* gas-phase reaction SbBr3 + NH3 → SbBr2(NH2) + HBr: transition-state theory on ωB97M(2)//ωB97M-V (remark: not checked against measurements; the saddle lies below the separated products; the barrier from the reactants' complex may be much higher) log10 of the rate per molecule in s⁻¹ under 100 Pa of the co-reactant (200 °C) -3.4, log10 of the rate per molecule in s⁻¹ under 100 Pa of the co-reactant (300 °C) -2.3, log10 of the rate per molecule in s⁻¹ under 100 Pa of the co-reactant (400 °C) -1.5
* the reaction CoH* + H* → Co* + H2* on Si-terminated CoSi2(111): harmonic transition-state theory on rev-vdW-DF2 (remark: this method missed its lab check on barriers; probably too high; only an estimate, as no saddle converged) log10 of the forward rate constant in s⁻¹ (200 °C, per site at unit coverages) 9.6, log10 of the forward rate constant in s⁻¹ (300 °C, per site at unit coverages) 10.7, log10 of the forward rate constant in s⁻¹ (400 °C, per site at unit coverages) 11.5, log10 of the backward rate constant in s⁻¹ (300 °C, per site at unit coverages) 12.2
* InGaZnO4 in a low-density amorphous state at 5.24 g/cm³, O atom (neighbours Ga at 1.83 Å (which has 4 O), Zn at 2.02 Å (4 O), In at 2.08 Å (5 O); 2.63 Å from the defect) at interstitial H (charge -1; as H on metal; nearest metals Ga at 1.5 Å, Ga at 2.8 Å, Zn at 3.0 Å, Ga at 3.1 Å and Zn at 3.7 Å): DFT-r2SCAN (remark: not checked against measurements; a learned potential made the glass; usually not the lowest form at this charge; without the cell's charged background, about 0.2 eV higher per unit of positive charge; with the core hole its sign may differ) initial-state O 1s binding-energy shift (relative to its element's mean in the defect-free film) -0.48 eV, initial-state O 1s binding-energy shift (relative to the same atom without the defect) -0.80 eV
* wurtzite GaN with Sc on 16.7% of the cation sites, (0001) film at -2% biaxial strain, one quasi-random Ga40Sc8N48 cell: DFT (LDA) (remark: the same calculation in r2SCAN+rVV10 missed its lab check) optical permittivity perpendicular to c 5.83, optical permittivity along c 6.10
* wurtzite zinc monoxide, point defect Mn_Zn, net spin 3 μB at charge +2 and 4 μB at charge +1: DFT-r2SCAN (remark: one charge would lose its carrier to a band; from an extrapolated curve; such values missed their lab check) relaxation energy (charge +2, from the geometry of charge +1) 0.74 eV, Huang Rhys factor (charge +2, from the geometry of charge +1) 16
* O vacancy near the amorphous SiO2/amorphous InGaZnO4 interface (model 2), 2.9 Å into the amorphous SiO2 from interface 1, at a site bonded to 2 Si, Fermi level at the VBM of amorphous InGaZnO4, against O2 molecules: HISS (remark: one site in one model; the defect moves or rebonds away from this site; not converged with the cell's size; not checked against measurements) formation energy (charge +1) 1.00 eV
* gaseous SnMeCl, name: chloro(methyl)tin: B2GP-PLYP-D3(BJ)//ωB97X-D3(BJ) (remark: not checked against measurements) vertical ionization energy 8.80 eV, adiabatic ionization energy 8.52 eV, vertical electron affinity 0.98 eV, adiabatic electron affinity 1.15 eV, anion vertical detachment energy 1.23 eV
* HfZrO4 [Pc], Cu on Hf's site, polar orthorhombic phase, Hf and Zr in alternate (001) planes, charge 0, spin 3/2, about C1 symmetry, nucleus: Hf with 7 O at 2.01 to 2.36 Å, 4.01 Å from the atom with the most spin: DFT-HSE06 (remark: a lower, rearranged state exists) net spin on the atom (in its Voronoi cell) -0.009 electrons, net d spin on the atom (in its PAW sphere) -0.009 electrons